Calculated properties

Crystal	Space group	Functional	Result
In2Mg2O3Te2	#164	r2SCAN+D3(BJ)	calculated density 5.905 g/cm^3; mean nearest-neighbour distance 2.281 Å; a 3.100 Å; unit cell dimension c 19.65 Å; d_avg (O site to first-shell neighbours) 2.098 Å
InCd2NaS4	#8	r2SCAN	calculated density 3.918 g/cm^3; mean nearest-neighbour distance 2.500 Å; a 15.29 Å; cell parameter along the b axis 4.144 Å; unit cell dimension c 7.411 Å; angle β between the conventional lattice vectors a and c 117.6 deg
spinel magnesium indium selenide	-	HSE06+D3	calculated density 5.306 g/cm^3; mean nearest-neighbour distance 2.622 Å; a 11.26 Å; minimum distance from In to any other atom 2.736 Å
AgCuPt6Fe2	#8	r2SCAN	calculated density 16.41 g/cm^3; mean nearest-neighbour distance 2.631 Å; a 12.08 Å; cell parameter along the b axis 2.753 Å; unit cell dimension c 9.015 Å; angle β between the conventional lattice vectors a and c 101.0 deg
carbon diselenide	#205	r2SCAN+rVV10	calculated density 5.480 g/cm^3; mean nearest-neighbour distance 2.405 Å; a 5.906 Å; minimum distance from C to any other atom 2.466 Å
HfBaN2O8	#164	r2SCAN	calculated density 4.893 g/cm^3; mean nearest-neighbour distance 1.544 Å; a 4.948 Å; unit cell dimension c 7.553 Å; avg. NN distance at the N site (4 neighbors) 1.365 Å
Cs4CdAs2	R-3m	HSE06	calculated density 3.834 g/cm^3; mean nearest-neighbour distance 3.184 Å; a 6.380 Å; unit cell dimension c 29.26 Å; d_avg (Cs site to first-shell neighbours) 4.071 Å
In4BP5	#160	r2SCAN	calculated density 4.503 g/cm^3; mean nearest-neighbour distance 2.383 Å; a 4.013 Å; unit cell dimension c 49.57 Å; avg. NN distance at the In site (4 neighbors) 2.515 Å
Au3Na2KAsP	#1	PBEsol	calculated density 7.052 g/cm^3; mean nearest-neighbour distance 2.705 Å; a 7.204 Å; cell parameter along the b axis 9.235 Å; unit cell dimension c 9.988 Å
ZnMgO2	#166	r2SCAN	calculated density 5.315 g/cm^3; mean nearest-neighbour distance 2.107 Å; a 3.001 Å; unit cell dimension c 14.63 Å; minimum distance from Zn to any other atom 2.141 Å
CoMo5Nb6	#71	r2SCAN	calculated density 9.313 g/cm^3; mean nearest-neighbour distance 2.750 Å; a 4.513 Å; cell parameter along the b axis 6.381 Å; unit cell dimension c 13.57 Å; avg. NN distance at the Co site (14 neighbors) 2.937 Å
LuSe5	#63	r2SCAN+D3(BJ)	calculated density 5.896 g/cm^3; mean nearest-neighbour distance 2.608 Å; a 3.859 Å; cell parameter along the b axis 14.88 Å; unit cell dimension c 11.18 Å; avg. NN distance at the Lu site (8 neighbors) 2.848 Å